Ga3P2Sb (space group P3m1) by r2SCAN meta-GGA → average volume per atom 22.9 A^3/atom
cubic BaTiO3 (space group Pm-3m) by HSE06 hybrid DFT → theoretical smallest direct gap 3.167 eV; vs measured: band gap = 3.41 eV (thermal gap from high-temperature equilibrium conductivity (above 600 C), conductivity minimum vs PO2)